crystal, space group, system, functional, remark, result
orthorhombic Li3AsO4, Pmn21, "N incorporated on the O sublattice (N(O)) (site 3 of 3), 1 in 16", HSE06@PBE, doubtful, calculated widest gap near the Fermi level 2.590 eV
NbMo3As4, Pm, under -1% of biaxial strain in the (001) plane (on the ordered crystal's own axes), DFT (PBE), -, density of states within about 0.4 eV of the Fermi level 0.571 states/eV per atom